First-principles data

Formula & Space group & Theory & Remark & ΔE_mix vs. P4/mmm Mg₃Zn₂Sn and P4/mmm Cd₃Zn₂Sn [meV atom⁻¹] \\
\hline
Mg₅CdZn₄Sn₂ intermetallic & I4/mmm, no. 139 & DFT-PBEsol & doubtful: the cell and its end members may not have kept one structure & -2.627 \\